Task: estimate the PBE result for BaSrTi2O6 (space group Amm2) (remark: doubtful).
Answer: orientationally averaged effective hole mass (harmonic average) 1.226 mₑ

Q: What does MS2 give for Cs$_2$SnBr$_3$I$_3$ (space group Fmm2) (+1.5% shear strain between [001] and [010]) (remark: doubtful)?
A: The orientationally averaged effective hole mass (harmonic average) is 0.741 mₑ.